DFT results

* In₂AlN₃ (space group P-3m1), at 8 GPa: GLLB-SC (remark: doubtful) hole mass (harmonic mean over directions) 0.735 m_e
* Au3Bi (space group Fm-3m): DFT (PBEsol) density 16.66 g/cm³, mean distance to the nearest neighbour 2.959 Å, lattice constant a 6.833 Å, mean distance from the Au site to its 8 nearest neighbours 2.959 Å